At the DFT-PBEsol level, B at the Σ3 (112)[1-10] symmetric tilt grain boundary (coherent twin) in bcc W (1.36 solute atoms per nm²) (remark: the same calculation in r2SCAN missed its lab check) shows a segregation energy at the most stable site, relative to the most stable site in bulk W (negative = bound) of -1.64 eV.